First-principles data

formula & space group & functional & calculated E$_{g}$ [eV] \\
\hline
SbY$_{3}$O$_{6}$ & No. 146 & HSE06@PBE & 4.1 \\